Simulation summary

We ran GGA-PBEsol on the (010) CaAg2GeF8 surface (Cmmm, orthorhombic) (d_slab = 3.8 Å) and found that its calculated band gap is 2.13 eV.

When the (110) Ti2VCN2 surface (I4/mmm, tetragonal) (d_slab = 8.3 Å) is calculated with HISS, the calculated band gap is 0.00 eV.